Calculated properties

According to DFT-HSE06, interstitial H in As2Se3 (C2/m) (remark: a lower state may be missing; this method missed its lab check) has an ε(+/-) − E$_v$ of 0.74 eV and an E$_c$ − ε(+/-) of 0.29 eV.
According to HISS, amorphous indium zinc oxide (In:Zn = 5:1) with self-trapped holes forming a peroxide defect of charge +2 (E$_F$ at the conduction band minimum, pristine-film reference, on atoms within a few Å of an O site with states at the VBM (original first shell: 1 Zn at 1.90 Å, 2 In at 2.09 and 2.22 Å)) (remark: a learned potential made the glass; not checked against measurements, and a related check on crystals missed; one site in one model) has an E$_f$ (q = +2) of 2.87 eV.